Formula  Space group  Method  Static refractive index n(0)  High-frequency dielectric constant ε∞  Real refractive index (589 nm)  Static electronic birefringence  Birefringence at a wavelength of 589 nm  Abbe number
RbZnSbBr6  P312, No. 149  r2SCAN shifted to the HSE06 gap + spin-orbit coupling  2.03  4.11  2.14  0.068  0.085  11